crystal & symmetry & case & method & remark & density of states within about 0.2 eV of the Fermi energy [states/eV per atom] \\
\hline
Ba$_2$Au$_2$Sn & #71 & (100)-plane biaxial strain: +3%, cell clamped out of plane & LDA (VWN) & - & 0.393 \\
ZrAgGe$_2$ & #129 & - & HSE06 & doubtful: the k-mesh, or the interpolation on it, may be too coarse & 0.390 \\